α-cristobalite SiO₂(101) with 4.9 Q³ silanols/nm², C atom (in a molecule with no bond to the surface; bonded to H and 2 O) of intact adsorbed HCOOH, surface coverage 0.61 nm⁻² / PBEsol ΔSCF on r²SCAN+rVV10 geometries (remark: its lab check passed, but had no case like this; less sure, as electrons probably drifted into a level that the hole pulls down) / core-level C 1s binding energy (from the vacuum level of the adsorbate-free surface, calibrated to one measured line): 295.33 eV
clean RuAl(110) surface, C atom (in C6H18N3Si; bonded to 3 H and N; one of 6 alike) of reacted SiH(NMe2)3 (split into C6H18N3Si (on Ru) and H (on Ru)), surface coverage 1.00 nm⁻² / PBEsol ΔSCF on r²SCAN+rVV10 geometries (remark: its lab check passed, but had no case like this; other products may be lower; the hole is probably overscreened in this small cell; a charge-transfer final state, so the main line may lie higher) / core-level C 1s binding energy (from the Fermi level, calibrated to one measured line): 285.85 eV